* (1 0 0) Sc8Te surface (I4/mmm): r2SCAN+rVV10 E_surf 1.2 J/m²
* orthorhombic AgInS2, As interstitial: the study of a defect (r2SCAN, against HSE06's band edges) mid-gap defect formation energy in the most favourable chemical-potential limit 2.14 eV, ΔEf of the interstitial (EF at mid-gap, μ of the pure element) 2.14 eV
* CaNi2SiP (P4/nmm), (111) surface, no spin: r2SCAN work function 4.1 eV
* Lu3SeS2 (P-3m1): r2SCAN+rVV10 ΔHf -2.0 eV/atom
* ErNi2Al3 (P6/mmm): BEEF-vdW cell volume per atom 16 Å³ per atom
* CaAu6 (C2/c): r2SCAN density ρ 14.90 g/cm3, signed distance to the hull of all other phases (positive above) -10 meV/atom, E_coh 3.62 eV/atom, DOS at the Fermi level 0.30 per eV per atom
* Mg9Si5 (P63/m), interstitial H: r2SCAN, against HSE06's band edges position of the defect's donor level below E_CBM 0.02 eV, min(ET − EV, EC − ET) for the deepest defect level 0.02 eV, acceptor level position above Ev 0.16 eV, defect formation energy of interstitial hydrogen in the +1 charge state for EF at the top of the valence band 1.02 eV
* Pt3Ge2 (Pnma): r2SCAN (remark: −0.17 eV on another face) H adsorption energy (r2SCAN) -0.40 eV
* Te3SeO8 (P-1): derived from HSE06, and from the study of self-trapping (r2SCAN+rVV10, with the carrier's self-interaction removed), with any spin-orbit correction theoretical band gap (including any spin-orbit correction) minus the self-trapped hole level depth 2.43 eV
* DyH2I (R-3m): optB86b-vdW ΔHf -1.0 eV/atom
* Mg56TiSi7N48 (F222): r2SCAN cell volume per atom 11 Å³ per atom
* Mg2TiRh3 (Cmmm): r2SCAN spin polarization P of the electric current (P < 0 for minority spin) 0.00 %, minimum plasma frequency over all directions 4.35 eV, intraband plasma frequency maximised over crystal directions 4.51 eV, resistivity–mean free path product 15.7 10⁻¹⁶ Ω m², resistivity × electron MFP, best axis 15.6 10⁻¹⁶ Ω m², worst-axis ρλ product 16.0 10⁻¹⁶ Ω m²
* SmCuS2 (P2_1/c): DD-r2SCANH (remark: 4f levels left out) theoretical bandgap 2.1 eV
* (1 0 -1) Ti5Bi surface (P2_1/m): r2SCAN+rVV10 work function 3.9 eV
* (0 0 1) V5Ge3 surface (I4/mcm): r2SCAN+rVV10 E_surf 2.1 J/m²
* pyrochlore La2Ti2O7 (Fd-3m): r2SCAN K0 189 GPa
* (10-12) FeNiCuGe2 surface (P3m1): r2SCAN E_surf 1.3 J/m²
* (10-14) CaTiAs2 surface (R-3m): r2SCAN H adsorption energy (r2SCAN) 0.26 eV, N adsorption energy (r2SCAN) 0.60 eV, r2SCAN adsorption energy of H relative to that of N -0.339 eV
* KCu2NbS4 (Ama2): DD-r2SCANH with spin-orbit coupling minimum direct energy gap less the fundamental gap with the dielectric-dependent hybrid DD-r²SCANH 0.03 eV
* Zr4Ta2C5 (P-3m1): r2SCAN net magnetic moment μ 0.0 μB/atom
* (1 1 5) Ni15PdAl4 surface (P4/mmm): r2SCAN (remark: on (115), O next to Al and Ni, H to Ni) adsorption energy ΔE_ads of H2O dissociated into neighboring fragments, calculated with r2SCAN -1.67 eV
* (0 1 0) HfTi2Ge surface (Cmcm): r2SCAN E_surf 1.9 J/m²
* HfTa3C4 (Pm-3m): r2SCAN G-modulus 228 GPa, Young's modulus E 551 GPa
* Ra5V3O12F (P63/m): r2SCAN+rVV10 K0 65 GPa
* YRu3B2 (P6/mmm): r2SCAN+rVV10 contribution of {0001} to the surface area of the equilibrium crystal shape (ECS) 0.5 %
* NaAlTe2 (I4/mcm): DD-r2SCANH with spin-orbit coupling minimum direct energy gap less the fundamental gap with the dielectric-dependent hybrid DD-r²SCANH 0.10 eV
* V54O (P4/mmm), without spin polarization: r2SCAN ΔHf -0.1 eV/atom
* Re2Co21B6 (Fm-3m): r2SCAN net magnetic moment μ 0.8 μB/atom
* Sc4AuGa3 (Pm): r2SCAN+rVV10 density ρ 6.20 g/cm3, signed distance to the hull of all other phases (positive above) 20 meV/atom, E_coh 4.43 eV/atom, DOS at the Fermi level 0.60 per eV per atom
* (10-10) MoAl2 surface (P6_222): r2SCAN E_surf 1.6 J/m²
* LaYO2(O2) (Cm): HSE06 theoretical minimum vertical gap between the valence and conduction bands 5.55 eV, density ρ 5.75 g/cm3, signed distance to the hull of all other phases (positive above) 43 meV/atom
* (11-20) RbNi2Al9 surface (P6/mmm), without spin polarization: r2SCAN E_surf 1.2 J/m²